ordered W0.5Mo0.5TeS (P3m1) was studied in DFT (LDA) (remark: doubtful: it includes the strain energy of another functional's geometry), where its mixing energy relative to WMoTe4 and WMoS4 in the P-6m2 structure equals 55.07 meV/atom. Within DFT (LDA), ordered Mg0.25Hg0.75O (P3m1) is found to have a V/N of 15.4 Å^3/atom.